Relaxed structures from a DFT study of Be on Ga's site next to Sn on Ga's site in GaAs (F-43m)

They can include metastable forms and reference structures, such as a clean host or a free molecule. Learned potentials proposed many of the starting structures, and made any amorphous part.

A periodic cell (As128BeGa126Sn), relaxed in HSE06:
256
Lattice="-11.3671 11.3671 11.3671 11.3671 -11.3671 11.3671 11.3671 11.3671 -11.3671" pbc="T T T"
As 12.787 9.944 -9.946
As 9.944 12.787 -9.945
Ga 11.365 8.525 -8.522
Ga 8.524 11.365 -8.522
As 7.106 7.107 -7.104
As 12.79 7.105 -7.105
As 9.947 9.947 -7.102
As 7.105 12.79 -7.105
Ga 11.369 5.689 -5.682
Ga 17.047 5.684 -5.682
Ga 8.526 8.526 -5.678
Ga 14.197 8.527 -5.669
Ga 5.688 11.369 -5.682
Ga 11.364 11.365 -5.671
Ga 8.526 14.197 -5.669
Ga 5.684 17.048 -5.682
As 7.113 4.28 -4.258
As 12.789 4.266 -4.262
As 4.279 7.113 -4.259
As 9.959 7.115 -4.262
As 15.627 7.104 -4.26
As 7.114 9.959 -4.262
As 4.266 12.79 -4.262
As 7.104 15.627 -4.26
As 12.772 9.941 -4.245
As 9.941 12.773 -4.245
Ga 11.369 2.847 -2.841
Ga 17.049 2.846 -2.84
Ga 8.537 5.705 -2.837
Ga 14.201 5.691 -2.834
Ga 5.705 8.538 -2.837
Ga 11.33 8.555 -2.794
Ga 8.554 11.33 -2.794
Ga 2.847 11.369 -2.841
Ga 5.691 14.202 -2.834
Ga 2.846 17.049 -2.84
As 4.202 4.203 -1.491
As 12.789 1.424 -1.421
As 18.47 1.422 -1.421
As 9.957 4.278 -1.419
As 15.627 4.267 -1.42
As 12.778 7.109 -1.419
As 7.278 7.278 -1.407
As 4.278 9.957 -1.419
As 1.424 12.789 -1.421
As 7.108 12.778 -1.419
As 4.266 15.628 -1.42
As 1.422 18.471 -1.421
As 9.859 9.859 -1.326
Ga 17.048 0.004 0.002
Ga 2.815 2.816 0.024
Ga 8.562 2.82 -0.026
Ga 19.889 2.842 0.002
Ga 14.2 2.854 0.002
Sn 5.726 5.727 -0.022
Ga 11.335 5.732 0.03
Ga 14.198 8.527 0.002
Ga 2.82 8.563 -0.026
Be 8.555 8.556 0.023
Ga 5.732 11.335 0.03
Ga 11.329 11.33 -0.023
Ga 2.854 14.201 0.002
Ga 8.527 14.199 0.002
Ga 0.004 17.048 0.002
Ga 2.841 19.889 0.002
As 9.861 7.207 1.325
As 7.206 9.862 1.325
As 7.105 -1.424 1.423
As 12.792 -1.423 1.422
As 18.47 -1.419 1.421
As 4.263 1.411 1.424
As 9.959 1.414 1.425
As 15.625 1.428 1.42
As 1.411 4.264 1.424
As 12.775 4.281 1.415
As -1.425 7.105 1.423
As 15.626 7.105 1.42
As 12.777 9.946 1.418
As 1.414 9.959 1.425
As -1.423 12.793 1.422
As 4.281 12.776 1.415
As 9.946 12.777 1.418
As 1.427 15.626 1.42
As 7.105 15.626 1.42
As -1.42 18.471 1.421
As 7.186 4.201 1.499
As 4.201 7.186 1.498
Ga 5.679 -2.843 2.846
Ga 11.369 -2.842 2.842
Ga 17.05 -2.842 2.842
Ga 8.527 -0.003 2.84
Ga 14.21 0.003 2.842
Ga 17.049 2.844 2.843
Ga 11.375 2.852 2.842
Ga -2.844 5.68 2.846
Ga 14.204 5.686 2.843
Ga 8.593 5.758 2.834
Ga -0.004 8.528 2.84
Ga 11.331 8.507 2.803
Ga 5.757 8.593 2.834
Ga 8.507 11.332 2.803
Ga -2.843 11.37 2.842
Ga 2.852 11.376 2.841
Ga 0.002 14.211 2.842
Ga 5.686 14.204 2.843
Ga 2.843 17.05 2.843
Ga -2.842 17.051 2.842
Ga 2.835 -0.007 2.851
Ga -0.007 2.836 2.851
Ga 5.665 2.816 2.871
Ga 2.816 5.666 2.871
As 12.773 7.112 4.246
As 7.111 12.774 4.247
As 7.103 -4.263 4.263
As 12.792 -4.262 4.265
As 4.258 -1.424 4.271
As 9.948 -1.421 4.264
As 15.633 -1.418 4.263
As 1.418 1.418 4.268
As 7.11 1.412 4.274
As 12.79 1.424 4.262
As -1.425 4.258 4.271
As 4.264 4.264 4.274
As 9.953 4.276 4.258
As 15.628 4.265 4.262
As -4.264 7.104 4.263
As 1.412 7.11 4.274
As 7.11 7.11 4.261
As -1.421 9.948 4.264
As 9.946 9.947 4.251
As 4.276 9.954 4.258
As -4.262 12.792 4.265
As 1.424 12.79 4.262
As -1.418 15.633 4.263
As 4.264 15.629 4.262
Ga 8.522 -2.841 5.682
Ga 14.213 -2.836 5.685
Ga 5.68 -0.005 5.692
Ga 11.368 0.004 5.682
Ga 2.837 2.837 5.692
Ga 14.212 2.843 5.685
Ga 8.529 2.855 5.68
Ga -0.006 5.68 5.692
Ga 5.693 5.693 5.686
Ga 11.377 5.689 5.684
Ga -2.841 8.523 5.682
Ga 2.855 8.53 5.68
Ga 8.533 8.534 5.68
Ga 14.2 8.522 5.672
Ga 0.004 11.369 5.682
Ga 5.688 11.377 5.684
Ga 11.362 11.362 5.675
Ga -2.837 14.214 5.685
Ga 2.842 14.213 5.685
Ga 8.522 14.2 5.673
As 9.944 -4.263 7.102
As 7.104 -1.423 7.108
As 12.79 -1.417 7.105
As 4.26 1.419 7.109
As 9.947 1.427 7.101
As 1.418 4.261 7.109
As 7.105 4.265 7.106
As 12.792 4.264 7.106
As -1.424 7.105 7.108
As 4.265 7.106 7.106
As 9.948 7.106 7.103
As 15.625 7.105 7.099
As -4.263 9.944 7.102
As 1.427 9.947 7.101
As 7.106 9.948 7.103
As 12.785 9.945 7.1
As -1.418 12.79 7.105
As 4.264 12.792 7.106
As 9.945 12.786 7.1
As 7.104 15.626 7.099
Ga 8.52 -5.684 8.521
Ga 14.18 -5.656 8.488
Ga 5.679 -2.841 8.529
Ga 11.36 -2.835 8.519
Ga 2.833 -0.001 8.529
Ga 8.524 0.005 8.522
Ga -0.001 2.833 8.529
Ga 5.682 2.843 8.526
Ga 11.37 2.844 8.525
Ga -2.842 5.679 8.529
Ga 2.842 5.682 8.526
Ga 8.529 5.687 8.526
Ga -5.685 8.521 8.521
Ga 0.005 8.524 8.522
Ga 5.687 8.529 8.526
Ga 11.368 8.524 8.525
Ga -2.835 11.361 8.519
Ga 2.844 11.37 8.525
Ga 8.524 11.368 8.525
Ga -5.657 14.181 8.488
As 9.942 -7.105 9.945
As 7.103 -4.263 9.946
As 12.78 -4.259 9.945
As 4.259 -1.421 9.948
As 9.944 -1.417 9.945
As 7.103 1.422 9.946
As -1.422 4.259 9.948
As 4.257 4.258 9.948
As 9.947 4.264 9.946
As -4.264 7.103 9.946
As 1.422 7.104 9.946
As 7.103 7.103 9.946
As -7.105 9.943 9.945
As -1.417 9.945 9.945
As 4.263 9.948 9.946
As 9.944 9.944 9.945
As -4.259 12.78 9.945
As 1.406 1.406 9.953
Ga 5.68 -5.681 11.369
Ga 11.357 -5.682 11.365
Ga 8.522 -2.84 11.365
Ga 5.68 0 11.365
Ga 11.362 0.009 11.365
Ga 2.831 2.831 11.365
Ga 8.524 2.845 11.366
Ga -5.682 5.681 11.369
Ga -0.001 5.681 11.365
Ga 5.68 5.681 11.366
Ga -2.84 8.522 11.366
Ga 2.844 8.524 11.366
Ga 8.523 8.524 11.368
Ga -5.682 11.358 11.365
Ga 0.008 11.363 11.365
Ga 11.361 11.361 11.37
As 7.103 -7.103 12.788
As 7.103 -1.419 12.788
As 4.26 1.419 12.787
As 1.419 4.26 12.787
As 7.103 4.264 12.788
As -7.104 7.104 12.788
As -1.42 7.104 12.788
As 4.263 7.104 12.788
Ga 5.681 -2.845 14.206
Ga 2.834 -0.006 14.201
Ga -0.007 2.834 14.2
Ga 5.682 2.84 14.205
Ga -2.845 5.682 14.206
Ga 2.84 5.683 14.205
As 4.259 -1.424 15.623
As 1.418 1.419 15.625
As -1.424 4.259 15.624
As 4.263 4.263 15.627
Ga 5.684 -0.008 17.04
Ga 2.839 2.84 17.04
Ga -0.009 5.685 17.04
Ga 5.684 5.684 17.045
As 4.259 1.411 18.459
As 1.411 4.259 18.459
Ga 2.841 -0.007 19.889
Ga -0.008 2.842 19.889
As 1.413 1.414 21.308

A periodic cell (As128BeGa126Sn), relaxed in DD-r2SCAN (8.6% exact exchange):
256
Lattice="-11.3151 11.3151 11.3151 11.3151 -11.3151 11.3151 11.3151 11.3151 -11.3151" pbc="T T T"
As 12.728 9.899 -9.9
As 9.898 12.729 -9.9
Ga 11.313 8.485 -8.483
Ga 8.485 11.314 -8.483
As 7.074 7.074 -7.072
As 12.732 7.073 -7.072
As 9.901 9.902 -7.069
As 7.072 12.733 -7.072
Ga 11.318 5.662 -5.657
Ga 16.969 5.658 -5.656
Ga 8.487 8.488 -5.653
Ga 5.662 11.318 -5.657
Ga 5.658 16.97 -5.656
Ga 14.132 8.487 -5.644
Ga 11.312 11.313 -5.645
Ga 8.487 14.133 -5.644
As 12.731 4.247 -4.242
As 7.08 4.259 -4.24
As 4.258 7.08 -4.24
As 9.914 7.082 -4.244
As 15.555 7.072 -4.24
As 7.082 9.915 -4.244
As 12.715 9.896 -4.226
As 4.246 12.731 -4.242
As 9.896 12.716 -4.226
As 7.071 15.556 -4.24
Ga 11.317 2.834 -2.828
Ga 16.971 2.834 -2.826
Ga 8.499 5.678 -2.827
Ga 14.136 5.665 -2.821
Ga 5.678 8.5 -2.827
Ga 11.28 8.516 -2.784
Ga 2.834 11.317 -2.827
Ga 8.515 11.28 -2.784
Ga 5.665 14.137 -2.821
Ga 2.833 16.971 -2.826
As 4.178 4.179 -1.488
As 12.73 1.418 -1.414
As 18.386 1.416 -1.414
As 15.556 4.247 -1.413
As 9.911 4.258 -1.413
As 12.719 7.076 -1.412
As 7.243 7.244 -1.408
As 4.258 9.912 -1.413
As 1.417 12.731 -1.414
As 7.076 12.72 -1.412
As 4.247 15.556 -1.413
As 1.415 18.386 -1.414
As 9.82 9.82 -1.325
Ga 16.97 0.004 0.002
Ga 2.801 2.801 0.023
Ga 8.524 2.806 -0.025
Ga 14.136 2.84 0.002
Ga 19.798 2.829 0.002
Sn 5.699 5.699 -0.023
Ga 11.285 5.704 0.03
Ga 2.806 8.525 -0.025
Be 8.519 8.519 0.023
Ga 14.133 8.488 0.002
Ga 5.703 11.285 0.03
Ga 11.28 11.281 -0.022
Ga 2.84 14.137 0.002
Ga 8.487 14.134 0.002
Ga 0.003 16.97 0.002
Ga 2.828 19.798 0.002
As 9.821 7.169 1.325
As 7.168 9.821 1.325
As 7.072 -1.417 1.416
As 12.734 -1.417 1.416
As 18.386 -1.413 1.415
As 4.244 1.405 1.417
As 9.914 1.407 1.419
As 15.554 1.421 1.414
As 1.404 4.244 1.417
As 12.718 4.26 1.409
As -1.418 7.073 1.416
As 15.554 7.073 1.413
As 1.406 9.915 1.419
As 12.719 9.901 1.412
As -1.418 12.735 1.416
As 4.26 12.718 1.409
As 9.9 12.719 1.412
As 1.42 15.555 1.414
As 7.072 15.555 1.413
As -1.413 18.386 1.415
As 7.156 4.178 1.495
As 4.178 7.157 1.495
Ga 5.653 -2.83 2.833
Ga 11.317 -2.829 2.829
Ga 16.972 -2.829 2.829
Ga 2.822 -0.007 2.838
Ga 8.488 -0.003 2.828
Ga 14.145 0.003 2.829
Ga -0.007 2.823 2.838
Ga 11.324 2.839 2.829
Ga 16.971 2.831 2.83
Ga -2.831 5.654 2.833
Ga 8.555 5.729 2.825
Ga 14.139 5.66 2.83
Ga -0.004 8.489 2.828
Ga 11.282 8.468 2.793
Ga 5.728 8.556 2.825
Ga -2.83 11.317 2.829
Ga 2.838 11.324 2.829
Ga 8.468 11.282 2.793
Ga 0.002 14.146 2.829
Ga 5.66 14.139 2.83
Ga -2.829 16.973 2.829
Ga 2.83 16.972 2.83
Ga 5.64 2.802 2.859
Ga 2.801 5.64 2.86
As 7.071 -4.244 4.244
As 12.733 -4.242 4.245
As 9.902 -1.415 4.244
As 15.561 -1.411 4.243
As 1.411 1.412 4.249
As 12.731 1.417 4.243
As 15.557 4.245 4.243
As 9.909 4.255 4.241
As -4.244 7.071 4.244
As 7.077 7.078 4.242
As 12.716 7.079 4.229
As -1.415 9.903 4.244
As 4.255 9.91 4.241
As 9.901 9.901 4.232
As -4.243 12.733 4.245
As 1.417 12.732 4.243
As 7.078 12.717 4.228
As -1.412 15.562 4.243
As 4.245 15.557 4.243
As 4.238 -1.417 4.251
As 7.077 1.405 4.255
As -1.418 4.239 4.251
As 4.244 4.244 4.255
As 1.404 7.078 4.256
Ga 14.136 8.483 5.647
Ga 11.31 11.31 5.649
Ga 8.483 14.136 5.647
Ga 8.483 -2.828 5.656
Ga 14.148 -2.823 5.658
Ga 5.654 -0.006 5.667
Ga 11.316 0.004 5.656
Ga 2.824 2.824 5.666
Ga 8.49 2.841 5.655
Ga 14.147 2.83 5.659
Ga -0.006 5.654 5.667
Ga 5.667 5.667 5.66
Ga 11.326 5.663 5.66
Ga -2.828 8.484 5.656
Ga 2.841 8.491 5.655
Ga 8.494 8.495 5.655
Ga 0.003 11.317 5.656
Ga 5.662 11.326 5.66
Ga -2.824 14.148 5.658
Ga 2.829 14.148 5.659
As 9.898 -4.243 7.07
As 7.072 -1.417 7.076
As 12.731 -1.411 7.072
As 4.241 1.412 7.077
As 9.901 1.42 7.069
As 1.412 4.241 7.077
As 7.073 4.246 7.074
As 12.734 4.244 7.074
As -1.418 7.072 7.076
As 4.245 7.073 7.074
As 9.902 7.073 7.071
As 15.554 7.072 7.067
As -4.244 9.899 7.07
As 1.419 9.902 7.069
As 7.073 9.903 7.071
As 12.727 9.9 7.068
As -1.411 12.732 7.072
As 4.244 12.734 7.074
As 9.899 12.727 7.068
As 7.072 15.555 7.067
Ga 14.114 -5.631 8.448
Ga -5.631 14.114 8.448
Ga 8.481 -5.658 8.482
Ga 5.653 -2.829 8.49
Ga 11.308 -2.822 8.48
Ga 2.82 -0.001 8.49
Ga 8.485 0.005 8.484
Ga -0.001 2.821 8.49
Ga 5.656 2.83 8.487
Ga 11.318 2.831 8.487
Ga -2.829 5.653 8.49
Ga 2.829 5.656 8.487
Ga 8.489 5.661 8.487
Ga -5.658 8.482 8.482
Ga 0.005 8.485 8.484
Ga 5.661 8.49 8.487
Ga 11.316 8.485 8.486
Ga -2.822 11.309 8.48
Ga 2.831 11.318 8.487
Ga 8.485 11.316 8.486
As 9.897 -7.072 9.899
As 7.07 -4.244 9.901
As 12.721 -4.239 9.9
As 4.239 -1.415 9.903
As 9.898 -1.41 9.9
As 1.401 1.401 9.907
As 7.071 1.416 9.901
As -1.415 4.24 9.903
As 4.238 4.239 9.902
As 9.902 4.244 9.901
As -4.245 7.071 9.901
As 1.415 7.071 9.901
As 7.07 7.071 9.901
As -7.072 9.897 9.899
As -1.411 9.899 9.9
As 4.244 9.902 9.901
As 9.897 9.898 9.9
As -4.24 12.722 9.9
Ga 5.654 -5.655 11.317
Ga 11.305 -5.655 11.314
Ga 8.483 -2.827 11.314
Ga 5.654 0 11.314
Ga 11.309 0.01 11.313
Ga 2.819 2.819 11.313
Ga 8.484 2.832 11.314
Ga -5.656 5.655 11.317
Ga -0.001 5.655 11.314
Ga 5.655 5.655 11.314
Ga -2.827 8.483 11.314
Ga 2.831 8.485 11.314
Ga 8.484 8.485 11.317
Ga -5.656 11.306 11.314
Ga 0.009 11.31 11.313
Ga 11.308 11.308 11.318
As 7.07 -7.07 12.73
As 7.071 -1.413 12.73
As 4.24 1.413 12.729
As 1.412 4.241 12.729
As 7.071 4.244 12.729
As -7.071 7.071 12.73
As -1.414 7.071 12.73
As 4.244 7.071 12.729
Ga 5.655 -2.832 14.141
Ga 2.821 -0.006 14.136
Ga -0.007 2.821 14.136
Ga 5.656 2.827 14.14
Ga -2.833 5.656 14.141
Ga 2.826 5.657 14.14
As 4.239 -1.418 15.552
As 1.412 1.412 15.554
As -1.418 4.24 15.552
As 4.243 4.244 15.555
Ga 5.658 -0.009 16.961
Ga 2.826 2.827 16.961
Ga -0.01 5.659 16.961
Ga 5.658 5.658 16.967
As 4.239 1.404 18.374
As 1.403 4.239 18.374
Ga 2.828 -0.007 19.798
Ga -0.008 2.829 19.798
As 1.405 1.406 21.21

A periodic cell (As128BeGa126Sn), relaxed in r2SCAN:
256
Lattice="-11.3357 11.3357 11.3357 11.3357 -11.3357 11.3357 11.3357 11.3357 -11.3357" pbc="T T T"
As 12.751 9.917 -9.918
As 9.916 12.752 -9.918
Ga 11.334 8.501 -8.498
Ga 8.5 11.334 -8.498
As 7.087 7.087 -7.085
As 12.755 7.086 -7.085
As 9.919 9.92 -7.082
As 7.085 12.756 -7.085
Ga 11.338 5.673 -5.667
Ga 17 5.669 -5.666
Ga 8.502 8.503 -5.663
Ga 14.158 8.503 -5.654
Ga 5.672 11.339 -5.667
Ga 11.333 11.334 -5.656
Ga 8.502 14.159 -5.654
Ga 5.668 17.001 -5.666
As 9.933 7.095 -4.252
As 7.095 9.933 -4.252
As 7.093 4.267 -4.247
As 12.754 4.255 -4.25
As 4.266 7.093 -4.247
As 15.584 7.085 -4.248
As 12.738 9.914 -4.234
As 9.914 12.739 -4.234
As 4.254 12.754 -4.25
As 7.084 15.584 -4.248
Ga 11.337 2.839 -2.833
Ga 17.002 2.839 -2.831
Ga 8.515 5.689 -2.832
Ga 14.162 5.676 -2.826
Ga 5.688 8.515 -2.832
Ga 11.3 8.532 -2.789
Ga 2.839 11.338 -2.833
Ga 8.531 11.301 -2.789
Ga 5.675 14.162 -2.826
Ga 2.838 17.002 -2.831
As 4.184 4.185 -1.492
As 12.753 1.42 -1.417
As 18.419 1.419 -1.417
As 9.929 4.266 -1.415
As 15.584 4.255 -1.416
As 12.742 7.089 -1.414
As 7.259 7.26 -1.411
As 4.266 9.93 -1.415
As 7.088 12.743 -1.415
As 1.42 12.754 -1.417
As 4.254 15.584 -1.416
As 1.418 18.42 -1.417
As 9.837 9.837 -1.326
Ga 17.001 0.004 0.002
Ga 2.805 2.806 0.023
Ga 8.54 2.811 -0.025
Ga 14.162 2.846 0.002
Ga 19.834 2.834 0.002
Sn 5.709 5.71 -0.023
Ga 11.305 5.715 0.03
Ga 2.81 8.541 -0.025
Be 8.534 8.535 0.022
Ga 14.159 8.503 0.002
Ga 5.714 11.305 0.03
Ga 11.301 11.301 -0.022
Ga 2.845 14.162 0.002
Ga 8.503 14.16 0.002
Ga 0.003 17.001 0.002
Ga 2.833 19.835 0.002
As 9.837 7.183 1.326
As 7.183 9.838 1.326
As 7.085 -1.42 1.419
As 12.757 -1.419 1.418
As 18.419 -1.415 1.417
As 4.251 1.407 1.42
As 9.933 1.409 1.422
As 15.582 1.424 1.416
As 1.407 4.252 1.42
As 12.741 4.268 1.412
As -1.421 7.086 1.419
As 15.583 7.086 1.416
As 1.408 9.933 1.422
As 12.741 9.919 1.415
As 4.268 12.741 1.412
As 9.918 12.742 1.415
As -1.42 12.758 1.418
As 1.423 15.583 1.416
As 7.085 15.583 1.416
As -1.416 18.42 1.417
As 7.171 4.184 1.5
As 4.184 7.172 1.5
Ga 5.664 -2.835 2.838
Ga 11.338 -2.834 2.834
Ga 17.003 -2.834 2.834
Ga 2.827 -0.007 2.843
Ga 8.504 -0.003 2.833
Ga 14.171 0.002 2.834
Ga -0.007 2.828 2.843
Ga 11.344 2.844 2.834
Ga 17.002 2.836 2.835
Ga -2.836 5.664 2.838
Ga 8.571 5.74 2.83
Ga 14.165 5.67 2.835
Ga -0.004 8.504 2.833
Ga 11.302 8.483 2.798
Ga 5.739 8.571 2.83
Ga -2.835 11.338 2.834
Ga 2.843 11.345 2.834
Ga 8.483 11.302 2.798
Ga 0.002 14.172 2.834
Ga 5.67 14.165 2.835
Ga -2.834 17.004 2.834
Ga 2.835 17.003 2.835
Ga 5.65 2.807 2.865
Ga 2.806 5.651 2.865
As 9.928 4.263 4.249
As 7.09 7.091 4.25
As 12.739 7.092 4.236
As 4.263 9.928 4.249
As 9.919 9.919 4.239
As 7.091 12.74 4.236
As 7.084 -4.251 4.251
As 12.756 -4.25 4.253
As 4.246 -1.42 4.259
As 9.92 -1.417 4.252
As 15.589 -1.414 4.251
As 1.414 1.415 4.256
As 7.09 1.407 4.264
As 12.754 1.42 4.251
As -1.421 4.247 4.259
As 4.252 4.252 4.263
As 15.585 4.253 4.25
As -4.252 7.084 4.251
As 1.406 7.091 4.264
As -1.418 9.921 4.252
As -4.251 12.757 4.253
As 1.419 12.755 4.251
As -1.414 15.59 4.251
As 4.253 15.586 4.25
Ga 8.499 -2.833 5.667
Ga 14.173 -2.829 5.669
Ga 5.664 -0.006 5.677
Ga 11.337 0.004 5.667
Ga 2.829 2.83 5.676
Ga 8.506 2.847 5.665
Ga 14.173 2.835 5.67
Ga -0.007 5.664 5.677
Ga 5.677 5.678 5.671
Ga 11.346 5.673 5.67
Ga -2.834 8.499 5.667
Ga 2.846 8.506 5.665
Ga 8.51 8.51 5.665
Ga 14.161 8.499 5.658
Ga 0.003 11.337 5.667
Ga 5.672 11.347 5.67
Ga 11.33 11.331 5.66
Ga -2.829 14.174 5.669
Ga 2.834 14.174 5.67
Ga 8.498 14.162 5.658
As 9.916 -4.251 7.083
As 7.084 -1.42 7.089
As 12.754 -1.413 7.085
As 4.249 1.415 7.09
As 9.919 1.423 7.082
As 1.414 4.249 7.09
As 7.086 4.254 7.086
As 12.757 4.252 7.087
As -1.42 7.085 7.089
As 4.253 7.086 7.086
As 9.92 7.086 7.084
As 15.582 7.085 7.08
As -4.251 9.917 7.083
As 1.422 9.92 7.082
As 7.086 9.921 7.084
As 12.75 9.918 7.081
As -1.414 12.755 7.085
As 4.252 12.757 7.087
As 9.917 12.751 7.081
As 7.084 15.583 7.08
Ga 8.497 -5.668 8.498
Ga 14.139 -5.641 8.463
Ga 5.663 -2.834 8.506
Ga 11.329 -2.827 8.495
Ga 2.825 -0.001 8.506
Ga 8.5 0.005 8.499
Ga -0.001 2.826 8.506
Ga 5.666 2.835 8.502
Ga 11.338 2.836 8.502
Ga -2.834 5.664 8.506
Ga 2.834 5.667 8.502
Ga 8.505 5.671 8.502
Ga -5.669 8.497 8.498
Ga 0.005 8.501 8.499
Ga 5.671 8.506 8.502
Ga 11.336 8.501 8.502
Ga -2.827 11.33 8.495
Ga 2.836 11.339 8.502
Ga 8.5 11.337 8.502
Ga -5.642 14.14 8.463
As 9.915 -7.085 9.917
As 7.083 -4.252 9.919
As 12.745 -4.247 9.918
As 4.247 -1.417 9.921
As 9.916 -1.413 9.918
As 1.403 1.404 9.925
As 7.084 1.418 9.919
As -1.418 4.247 9.921
As 4.246 4.247 9.92
As 9.92 4.252 9.919
As -4.252 7.084 9.919
As 1.418 7.084 9.919
As 7.083 7.084 9.919
As -7.085 9.915 9.917
As -1.414 9.917 9.918
As 4.251 9.92 9.919
As 9.916 9.916 9.918
As -4.248 12.745 9.918
Ga 5.664 -5.666 11.338
Ga 11.326 -5.666 11.334
Ga 8.498 -2.832 11.334
Ga 5.664 0 11.334
Ga 11.33 0.01 11.334
Ga 2.824 2.825 11.333
Ga 8.5 2.837 11.335
Ga -5.666 5.665 11.338
Ga -0.001 5.665 11.334
Ga 5.665 5.665 11.334
Ga -2.833 8.499 11.334
Ga 2.836 8.5 11.335
Ga 8.499 8.5 11.337
Ga -5.666 11.326 11.334
Ga 0.009 11.33 11.334
Ga 11.328 11.329 11.339
As 7.083 -7.083 12.753
As 7.083 -1.415 12.753
As 4.248 1.415 12.752
As 1.415 4.248 12.752
As 7.083 4.252 12.752
As -7.084 7.084 12.753
As -1.416 7.084 12.753
As 4.251 7.084 12.752
Ga 5.666 -2.837 14.166
Ga 2.826 -0.006 14.161
Ga -0.007 2.826 14.161
Ga 5.666 2.832 14.166
Ga -2.838 5.666 14.166
Ga 2.832 5.667 14.166
As 4.247 -1.42 15.58
As 1.414 1.415 15.582
As -1.421 4.248 15.58
As 4.251 4.251 15.584
Ga 5.669 -0.009 16.992
Ga 2.831 2.832 16.992
Ga -0.01 5.669 16.992
Ga 5.668 5.669 16.998
As 4.246 1.406 18.407
As 1.405 4.247 18.407
Ga 2.833 -0.007 19.834
Ga -0.008 2.834 19.834
As 1.408 1.408 21.249
